{"formula": "CaCuAs", "sg": "P63/mmc", "case": "(10-12) surface", "xc": "r²SCAN+rVV10", "surface energy per unit area [J m-2]": 1.09}